Computed values

* M'-YTaO4 (P2/c), Ta vacancy, in the growth that favours it most: r2SCAN with HSE06 band edges formation energy in the +3 charge state with the Fermi level at the valence band maximum 3.16 eV, formation energy in the +2 charge state with the Fermi level at the valence band maximum 3.40 eV, formation energy in the 0 charge state with the Fermi level at the valence band maximum 5.87 eV, formation energy in the -1 charge state with the Fermi level at the valence band maximum 8.08 eV, formation energy in the -2 charge state with the Fermi level at the valence band maximum 10.91 eV, formation energy in the -3 charge state with the Fermi level at the valence band maximum 13.78 eV
* CdSiSb2 (I-42d), substitutional Pm impurity at the Cd site, at the defect's most favorable μ limit: r2SCAN+rVV10 with HSE06 band edges (remark: further charges may be stable) formation energy in the +1 charge state with the Fermi level at the valence band maximum 1.91 eV, formation energy in the 0 charge state with the Fermi level at the valence band maximum 2.70 eV, formation energy in the -1 charge state with the Fermi level at the valence band maximum 3.46 eV, formation energy in the -2 charge state with the Fermi level at the valence band maximum 4.54 eV, formation energy in the -3 charge state with the Fermi level at the valence band maximum 5.71 eV
* Ga4HgAs4Se (R3m), H interstitial, at the defect's most favorable μ limit: r2SCAN+rVV10 with HSE06 band edges (remark: further charges may be stable) formation energy in the +1 charge state with the Fermi level at the valence band maximum 0.94 eV, formation energy in the -1 charge state with the Fermi level at the valence band maximum 2.72 eV
* strontium gallium nitride Sr3GaN3 (P63/m), substitutional Li impurity at the Sr site, at the defect's most favorable μ limit: r2SCAN with HSE06 band edges formation energy in the +1 charge state with the Fermi level at the valence band maximum 3.26 eV, formation energy in the 0 charge state with the Fermi level at the valence band maximum 2.55 eV, formation energy in the -1 charge state with the Fermi level at the valence band maximum 3.15 eV